Q: What does PBE give for Mg6Zn2CN [#123] (-1.6% biaxial strain in the (100) plane)?
A: The c-axis length is 8.571 Å, the ρ_calc is 3.111 g/cm3, the mean distance to the closest neighbouring atom is 2.316 Å, the shortest N nearest-neighbour distance is 2.114 Å, the longest N–X distance (X = first-shell neighbor) is 2.201 Å and the strain perpendicular to the (100) plane is 1.206 %.

In experiments on unstrained MgTe (wurtzite, P63mc), the density is 3.85 g/cm³.
Q: What does PBEsol give for NiAs-type magnesium telluride (+2% biaxial strain in the (10-10) plane)?
A: The c-axis length is 6.943 Å, the ρ_calc is 4.781 g/cm3, the mean distance to the closest neighbouring atom is 2.949 Å, the shortest Te nearest-neighbour distance is 2.949 Å, the longest Te–X distance (X = first-shell neighbor) is 2.992 Å and the strain perpendicular to the (10-10) plane is -1.574 %.

As measured, unstrained SiC (33R, R3m) has a = 3.08, c = 83.1 Å. As measured, unstrained SiC (phase not stated) has a density of 3200 kg/m³ (filament).
Q: What does PBE give for 33R-silicon carbide (-0.5% uniaxial strain along [1-100])?
A: The c-axis length is 83.56 Å, the ρ_calc is 3.182 g/cm3, the mean distance to the closest neighbouring atom is 1.890 Å, the shortest C nearest-neighbour distance is 1.889 Å, the longest C–X distance (X = first-shell neighbor) is 1.903 Å and the mean transverse normal strain is 0.072 %.

Task: estimate the PBEsol result for MnFeCoNi intermetallic [#99] (remark: doubtful).
Answer: c-axis length 6.996 Å

Q: What does PBEsol give for AgBiSeTe [#160] (-1.2% biaxial strain in the (11-20) plane)?
A: The c-axis length is 18.82 Å, the ρ_calc is 6.919 g/cm3, the mean distance to the closest neighbouring atom is 2.759 Å, the shortest Te nearest-neighbour distance is 2.791 Å, the longest Te–X distance (X = first-shell neighbor) is 2.834 Å and the strain perpendicular to the (11-20) plane is 1.281 %.

Task: estimate the rev-vdW-DF2 result for Ge4SSeTe2 [#6] (at 4.5 GPa).
Answer: c-axis length 10.80 Å, ρ_calc 6.083 g/cm3, mean distance to the closest neighbouring atom 2.603 Å, shortest Te nearest-neighbour distance 2.733 Å and relative volume change -12.01 %

Q: What does PBE give for Ba2ZrTaO6 (barium zirconium tantalum oxide) [#123] (+2% uniaxial strain along [100])?
A: The c-axis length is 8.339 Å, the ρ_calc is 7.242 g/cm3, the mean distance to the closest neighbouring atom is 2.244 Å, the shortest O nearest-neighbour distance is 2.022 Å, the longest O–X distance (X = first-shell neighbor) is 2.147 Å and the mean transverse normal strain is -0.433 %.

Q: What does PBEsol give for Cd2SSe [#166] (remark: doubtful)?
A: The c-axis length is 19.10 Å.